Calculated properties

| compound | symmetry | functional | result |
|---|---|---|---|
| Nb4 Si3 Ta1 | #140 | DFT-r2SCAN | nearest neighbours (Si–Si) 2.55 Å; nearest neighbours (Ta–Ta) 2.55 Å; nearest neighbours (Nb–Si) 2.65 Å; nearest neighbours (Ta–Si) 2.65 Å |
| Al1 Ga4 Pd1 | #140 | DFT-r2SCAN | nearest neighbours (Pd–Al) 2.48 Å; nearest neighbours (Ga–Ga) 2.63 Å |